DFT results

HSE06 run on GaAlO3 [R32, #155], Ga self-interstitial (Ga_{i}) finished: (+3/+1) level relative to the valence band maximum = 4.44 eV, (+3/+1) level's depth below the conduction band minimum = 1.59 eV
r2SCAN+rVV10 with HSE06 band edges run on Rb2TbScTe4 [P2/m, #10], vacant Te site (Va_{Te}), Wyckoff position 2n (0.28, 0.5, 0.31) (remark: further charges may be stable; 4f levels left out) finished: (+2/+1) level relative to the valence band maximum = 1.01 eV, (+2/+1) level's depth below the conduction band minimum = 0.71 eV
HSE06 run on In3.833Sc2.167WO12 [R-3, #148], random solid solution finished: calculated band-gap energy (incl. SOC) = 4.32 eV
HSE06 run on 2H-molybdenum disulphide [P6_3/mmc, #194], N-W pair (N_{S}–W_{Mo}) (remark: shallow levels aren't counted) finished: maximum stable charge = 0 e, most negative stable charge state = -1 e
r2SCAN+rVV10 with HSE06 band edges run on Ba4SeS3 [Cmmm], Cl on S's site, site 4e at 0.25 0.25 0 (remark: further charges may be stable) finished: (+1/0) level relative to the valence band maximum = 2.96 eV, (+1/0) level's depth below the conduction band minimum = 0.04 eV
r2SCAN with HSE06 band edges run on ZnInGaO4 [R3m], Sn on Zn's site (remark: further charges may be stable) finished: (+2/+1) level relative to the valence band maximum = 2.90 eV, (+2/+1) level's depth below the conduction band minimum = 0.11 eV, (+1/0) level's depth below the conduction band minimum = 0.03 eV
r2SCAN with HSE06 band edges run on calcium metagermanate [P-1, #2], H interstitial (H_{i}), at the chemical potential limit most favorable to the defect finished: E_f(q = +1, EF = E_VBM) = -2.46 eV, E_f(q = -1, EF = E_VBM) = 5.72 eV
r²SCAN run on La3V2N6(103) [I4/mmm, #139], terminated by La over 2 N finished: tensile surface stress τ averaged over in-plane directions = 3.2 N/m